Calculated properties

With LDA, we obtain for tetragonal intermetallic Ta₅W₄ [I4/mmm, #139] a density of states within about 0.2 eV of the Fermi energy of 0.806 states/eV per atom.

With r²SCAN, we obtain for tetragonal yttrium palladium silicide Y₂Pd₅Si₂ [P4/mmm, #123] a cell parameter a of 4.135 Å, a c lattice constant of 8.975 Å, a calculated density of 8.289 g/cm³ and a mean nearest-neighbor separation of 2.591 Å.

With LDA, we obtain for monoclinic Cd₄GeSiO₈ [P2/m, #10] (+2.4% biaxial strain in the (010) plane, other dimensions held) a CBM effective mass of 0.14 m0.

Calculations on cubic scandium nickel oxide Sc₂Ni₂O₇ [Fd3̄m, #227] with PBEsol yield a formation enthalpy of -2.09 eV per atom.

Calculations on orthorhombic scandium chromium oxide ScCrO₄ [Cmcm, #63] with HSE06 yield a net magnetization of 0.17 Bohr magnetons per atom.

Calculations on trigonal intermetallic Au₂AgCu₂In [P3m1, #156] with WC yield a calculated Eg of 0.00 eV.

With PBEsol, we obtain for tetragonal intermetallic Sc₂HfZrRh₁₂ [I4/mmm, #139] a formation enthalpy of -0.65 eV per atom.

Calculations on KTaO3 [Pm-3m] with GLLB-SC yield a CBM effective mass of 0.52 m0. When KTaO3 (Pm-3m) is measured, the electron mass is 0.8 m_e (perovskite, density-of-states, Seebeck coefficient).

With r²SCAN, we obtain for LuAu3As2 [C2/m] (remark: doubtful: it includes the strain energy of another functional's geometry) a formation enthalpy of -0.36 eV per atom.

Calculations on Ni4Pd3In3 [P2/m] with PBEsol yield a mean atomic volume of 15.6 Å^3/atom.

Calculations on hexagonal intermetallic Y₃Zn₂In₃ [P6̄2m, #189] with PBEsol yield a calculated density of 6.666 g/cm³, a mean nearest-neighbor separation of 2.912 Å, a cell parameter a of 7.437 Å, a c lattice constant of 3.858 Å and an average nearest-neighbor distance at the 9-coordinate Zn site of 2.943 Å.

With r²SCAN, we obtain for monoclinic Ga₃Al₅PAs₇ [Pm, #6] (-0.8% uniaxial strain along [001]) a mh* (harmonic average over directions) of 0.244 m0, a strain energy per atom of 0.654 meV per atom and a uniaxial stress (+ tensile, − compressive) of -1.121 GPa.

With PBEsol, we obtain for tetragonal palladium platinum silicide PdPtSi₂ [P4mm, #99] a formation enthalpy of -0.64 eV per atom.

With r2SCAN+D3(BJ), we obtain for 3R-NbS₂ [R3m, #160] (+2% uniaxial strain along [11-20]) a mean atomic volume of 19.6 Å^3/atom.

Calculations on orthorhombic intermetallic Ru₄Co₂PdNi [Amm2, #38] with PET-OMat-S (machine-learned potential) yield a formation enthalpy of 0.18 eV per atom.

Calculations on triclinic intermetallic HfNb₃In₂ [P1, #1] (-2% biaxial strain in the (001) plane) with SevenNet-l3i5 (machine-learned potential) yield a strain energy per atom of 7.109 meV per atom and a mean in-plane stress σ∥ (positive = tensile) of -2.915 GPa.